First-principles data

Crystal & Space group & Case & Method & Remark & Substitution energy [eV] \\
\hline
Ge1 Si1 Sn2 & Pm & Al$_{\mathrm{Sn}}$ (site 4 of 6), 1 of 12 replaced & PET-OMat-S (machine-learned potential) & - & 0.07 \\
Cd4 S1 Te5 Zn2 & P1 & Al$_{\mathrm{Zn}}$ (site 1 of 2), 1 of 6 replaced & r²SCAN & - & 1.05 \\
Ge1 Sb4 Sn1 Te8 & - & As$_{\mathrm{Te}}$ (site 1 of 4) in a sheet, 1 of 16 replaced & r²SCAN & doubtful & 0.90 \\
In1 K2 O4 Tl1 & P2/m & Sn$_{\mathrm{In}}$, 1 of 4 replaced & r2SCAN+rVV10 & - & 0.33 \\
As1 Te2 Y3 & P$\bar{3}$m1 & Zr$_{\mathrm{Y}}$ (next to 3 As and 3 Te), 1 of 12 replaced & r²SCAN & - & 1.64 \\
B2NP & Pmc21 & S substituting for P, 1 in 16 & r2SCAN+SOC & doubtful: the cell isn't fully relaxed & 1.65 \\
Y2MnIr4Si3 & P-4m2 & La substituting for Y, 1 in 8 & BEEF-vdW & not the ground state; doubtful: it includes the strain energy of another functional's geometry & 0.18 \\
Li2 Nb1 O3 & C2/m & Sb$_{\mathrm{Nb}}$, 1 of 6 replaced & optB88-vdW & doubtful: it includes the strain energy of another functional's geometry & 5.00 \\
Al1 Ba1 Ge1 & P6$_3$/mmc & Rb$_{\mathrm{Ba}}$ (site 1 of 2), 1 of 16 replaced & optB88-vdW & doubtful: it includes the strain energy of another functional's geometry & 1.25 \\
infinite-layer CaCuO$_2$ & - & S$_{\mathrm{O}}$, 1 of 16 replaced & r2SCAN+D4 & - & 3.13 \\
γ-Ti$_3$O$_5$ & - & Si$_{\mathrm{O}}$ (site 1 of 3), 1 of 20 replaced & BEEF-vdW & doubtful: it includes the strain energy of another functional's geometry & 7.84 \\
Al2 Se3 Te1 Zn1 & P1 & Ag$_{\mathrm{Zn}}$, 1 of 5 replaced & PET-OMat-S (machine-learned potential) & - & 1.20 \\
Fe1 Nb4 P1 & P4/mcc & Zr$_{\mathrm{Nb}}$, 1 of 16 replaced & HSE06 & - & 0.05 \\
Al8 Cu3 Ru1 & Pm$\bar{3}$m & Zn$_{\mathrm{Cu}}$, 1 of 6 replaced & r2SCAN+SOC & - & 0.42 \\
Cs2KIrBr6 & Fm-3m & Pd substituting for Ir, 1 in 4 & LDA & doubtful: it includes the strain energy of another functional's geometry & 0.07 \\
Cd3 Hg3 S2 Te4 & Pm & P$_{\mathrm{Te}}$ (site 3 of 4), 1 of 8 replaced & r²SCAN & - & 1.29 \\
AlB2-type MgB2 & P6/mmm & Mo substituting for Mg, 1 in 8 & r2SCAN+rVV10 & doubtful: it includes the strain energy of another functional's geometry & -0.60 \\
Ag5 Pt3 & P4/mmm & Mg$_{\mathrm{Ag}}$ (site 2 of 3), 1 of 20 replaced & HSE06 & - & -1.52 \\
Ag3 Cr1 Se4 & P$\bar{4}$3m & Zn$_{\mathrm{Ag}}$, 1 of 12 replaced & MACE-MPA-0 (machine-learned potential) & - & -1.04 \\
Mo1 Nb2 Se2 Te4 & P3m1 & Cl$_{\mathrm{Se}}$ (site 1 of 2), 1 of 8 replaced & SevenNet-0 (machine-learned potential) & doubtful: it includes the strain energy of another functional's geometry & 0.22 \\
B1 Ni2 & I4/mcm & Sb$_{\mathrm{Ni}}$, 1 of 16 replaced & PET-OMat-S (machine-learned potential) & - & 2.68 \\
Cd3 Sn1 Te4 & I$\bar{4}$2m & Sb$_{\mathrm{Sn}}$, 1 of 4 replaced & r²SCAN & doubtful & 1.29 \\
Cl6 Cs1 V1 & F$\bar{4}$3m & Mo$_{\mathrm{V}}$, 1 of 4 replaced & PBEsol & - & 0.80 \\
Ag1 Al7 La2 & P4mm & Ga$_{\mathrm{Al}}$ (site 4 of 5), 1 of 28 replaced & PBEsol & - & -0.19 \\